DFT results

crystal  symmetry  case  theory  remark  surface formation energy [J/m2]
tetragonal intermetallic LiAu₇Al₂  I4/mmm, No. 139  (100)-oriented surface  r2SCAN  -  0.95
LaFe9Si4  I4/mcm  (112) surface  r2SCAN  -  1.97
MoRhP  Pnma  (100) surface  r2SCAN  -  2.25
quadruple perovskite V₄Mn₃CaO₁₂  -  (310)-oriented surface  r2SCAN  -  1.44
monoclinic AgCdAlTe₃ (silver cadmium aluminum telluride)  Cm, No. 8  (100)-oriented surface  r2SCAN+rVV10  may be polar  0.44
monoclinic SrBiO₃ (strontium bismuth oxide)  P2₁/c, No. 14  (112)-oriented surface  r2SCAN  -  0.71
H-LaBO₃  -  (111̄)-oriented surface  r2SCAN  -  0.64
RuNbO4  I41md  (310) surface  r2SCAN  -  1.42
trigonal intermetallic Ti₃NbAl₂  P3̄m1, No. 164  (112̄1)-oriented surface  PBEsol  -  2.42
orthorhombic Th₂Al₂C₃ (thorium aluminum carbide)  Pnnm, No. 58  (100)-oriented surface  r2SCAN  -  1.57
Cu3Ti-type SnCu₃  -  (121)-oriented surface  r2SCAN  -  1.07
trigonal intermetallic MnFe₄Ga  P3̄m1, No. 164  (112̄1)-oriented surface  r2SCAN  -  2.22
triclinic Li₂BiSe₃ (lithium bismuth selenide)  P1̄, No. 2  (100)-oriented surface  r2SCAN  -  0.23
orthorhombic TaCoB₂ (tantalum cobalt boride)  Pnma, No. 62  (001)-oriented surface, spin-paired calculation  r2SCAN  -  3.04
rhombohedral Ba₃NiO₄ (barium nickel oxide)  R3̄, No. 148  (0001)-oriented surface  r2SCAN+U  -  0.54
CS2O3F2  P3121  (11-22) surface  r2SCAN+D4  -  0.14
tetragonal CuHgTe₂ (copper mercury telluride)  I4̄2d, No. 122  (101)-oriented surface  r2SCAN  -  0.31
dimorphite (As₄S₃)  -  (211)-oriented surface  r2SCAN+D4  -  0.16
CaW3O9  P21/m  (102) surface  r2SCAN  -  1.04
orthorhombic intermetallic Ti₂Fe₃Pt₃  Pmmm, No. 47  (001)-oriented surface  r2SCAN  -  2.29
orthorhombic Ca₂BiO₆As  Cmc2₁, No. 36  (110)-oriented surface  r2SCAN  -  0.68
tetragonal intermetallic Mn₂Pd₃  I4/mmm, No. 139  (110)-oriented surface  r2SCAN  -  1.67
Ti10Al3Sb3  Fmm2  (111) surface  r2SCAN  -  1.73
triclinic intermetallic Fe₇Al₁₂  P1̄, No. 2  (101)-oriented surface  r2SCAN  -  1.79